Computed values

Q: What does rMGGAC give for triclinic C₂₀H₂₀S₂ (P1̄, triclinic)?
A: The calculated E_g^dir is 3.013 eV.